DFT results

[r2SCAN with a full core hole] InGaZnO4 in the amorphous phase, O atom (neighbours Ga at 1.88 Å (which has 5 O), Zn at 2.08 Å (4 O), In at 2.12 Å (5 O), Zn at 2.44 Å (5 O)), defect-free, quenched sample 7, 1 eV broadening, energy scale calibrated to ZnO's measured peak (remark: not checked against measurements; a learned potential made the glass): O K-edge XAS peak cross-section (1st of 2 peaks) = 1.12 Mb, oxygen K-edge photoabsorption cross section at peak 2 of 2 = 0.81 Mb